1. amorphous HfO₂ with 6.7 OH groups/nm², F atom (bonded to S; F-S 1.57 Å; one of 2 alike) of intact adsorbed SF4, adsorbed at an areal density of 0.84/nm²: r2SCAN+rVV10 (remark: one small patch, and a learned potential made the glass) z − z(top heavy atom of the adsorbate-free surface) 0.2 Å